Task: estimate the PBE0-D3(BJ) on r2SCAN+rVV10 geometries result for one Xe atom in amorphous SiO2 of low density (at one cell's bottleneck, in a ring of 9 Si and 9 O atoms, centred 2.56 Å from the nearest atom of the undisturbed glass, closest contact Xe to O 2.98 Å) (remark: not checked against measurements; the glass is a bond-switching model).
Answer: activation energy for permeation, from the gas phase to the top of the easiest path through the glass 0.39 eV and migration energy Em (deepest site to the peak of the lowest-barrier path across the glass) 0.78 eV